Simulation summary

formula, symmetry, case, functional, remark, result
SiBr4 adsorbed on bare Cu(111), -, "coverage 1.14 per nm², intact", rev-vdW-DF2, "the same calculation in r2SCAN+rVV10 missed its lab check; at best metastable, as a reacted form is lower in r2SCAN+rVV10", adsorption energy (negative if bound) -0.54 eV
3R-MoS2, -, Fe_i, r2SCAN+rVV10, -, Bader charge of the Fe atom (defect charge +2) 1.14 e; Bader charge of the Fe atom (defect charge +1) 0.92 e; Bader charge of the Fe atom (defect charge 0) 0.72 e; Bader charge of the Fe atom (defect charge -1) 0.62 e; Bader charge of the Fe atom (defect charge -2) 0.53 e
beta′-MgAg, -, -, PBEsol + Boltzmann transport with electron-phonon scattering, the same calculation in r2SCAN missed its lab check on Hall coefficients for a constant mean free path, ordinary weak-field Hall coefficient at 295 K (negative if electron-like) 0.414 ×10⁻¹⁰ m³/C; phonon-limited Hall mobility at 295 K 11 cm²/(V s)
the gas-phase dissociative electron attachment e⁻ + HNO3 → HONO + O⁻, -, parent molecule: nitric acid, ωB97M-V//ωB97X-D3(BJ), not checked against measurements, thermochemical threshold energy at 0 K 1.67 eV
"Al(C2H5)3_ads → Al(C2H5)2_ads + C2H5_ads on CuAl2(001) (θ phase, Al termination, 8.2 preadsorbed Cl/nm²)", -, 1.46 nm² surface supercell, harmonic transition-state theory on optB88-vdW//rev-vdW-DF2, "the same calculation in rev-vdW-DF2 missed its lab check on clean surfaces' barriers; the surface itself rearranges; may be too fast, as any rise to the separated fragments isn't counted", log10 of the forward rate constant in s⁻¹ (200 °C) 6.8; log10 of the forward rate constant in s⁻¹ (300 °C) 7.6; log10 of the forward rate constant in s⁻¹ (400 °C) 8.2
amorphous In-Ga-Zn oxide (In:Ga:Zn = 5:1:6), -, "O atom (bonded to 3 In and 1 Zn; 2.18 Å from the defect) at interstitial H (charge +1; as a hydroxyl; nearest metals Zn at 2.2 Å, Zn at 2.5 Å, In at 2.6 Å, In at 2.7 Å and Ga at 2.9 Å)", HSE06 on r2SCAN geometries, such values missed their lab check; a learned potential made the glass, quadrupole coupling C_Q of ¹⁷O 4.02 MHz
elementary step SiFI2* → SiFI* + I* on the Ru/Si-terminated (110) surface of RuSi in the CsCl structure type, -, -, r2SCAN+rVV10//rev-vdW-DF2, not checked against measurements, reaction energy (each species adsorbed separately) 0.09 eV
ZnInGaO4, R3m, "B_O, Wyckoff site 3a, coordination number 3 with Ga ligands, mean distance 1.91 Å, each chemical potential equal to the energy per atom of the pure element", r2SCAN with HSE06 band edges, a lower state may be missing; not checked against measurements, formation energy with Fermi level in mid gap 1.94 eV; most stable charge with Fermi level in mid gap 3 e
monoclinic HfO2, -, "W_Hf, charge +1, spin 1/2, about C1 symmetry, nucleus: W with 7 O at 1.91 to 2.21 Å, part of the defect and with the most spin", HSE06, "transition-metal guests' couplings missed their lab check; the orbital term is left out, and may be large; the isotropic part lacks core polarization; in a test radical the isotropic part was over 25% off the all-electron value", axial ¹⁸³W hyperfine coupling b (A∥ = a + 2b) 37.5 MHz
PtAl2, Fm-3m, "C bound to the Pt vacancy, C adjacent to 8 Al, counting the cost of creating the vacancy, diamond as C source, pure Pt as sink for the removed atom", PBEsol on rescaled r2SCAN geometries, not checked against measurements, solution energy (without zero-point energy) 3.72 eV
iridium–lead neutral-atom pair in isolation, -, "lowest potential curve found, separated-atom asymptote set to zero", scalar-relativistic PBE0, not checked against measurements, interaction energy (0.45 Å apart) 8212.6 eV; interaction energy (0.5 Å apart) 5702.8 eV; interaction energy (0.6 Å apart) 2979.8 eV; interaction energy (0.7 Å apart) 1674.8 eV; interaction energy (0.8 Å apart) 982.6 eV; interaction energy (0.9 Å apart) 596.9 eV
AsCl2(SH) → AsCl(SH) + Cl (gas phase), -, -, CCSD(T)//ωB97X-D3(BJ), not checked against measurements, bond dissociation energy at 0 K 3.10 eV